Calculated properties

crystal	theory	r(Mn-F), leaving ligand, reactant geometry [Å]	total Wiberg-Mayer bond index to the leaving ligand	relaxed force constant of the dissociating bond [N/m]	Bader fragment charge of the leaving ligand before dissociation [e]	bond snapping energy (electronic, unrelaxed fragments) [kJ mol⁻¹]
the gas-phase reaction MnF → Mn + F	PBE0-D3(BJ)	1.830	0.45	317	-0.78	463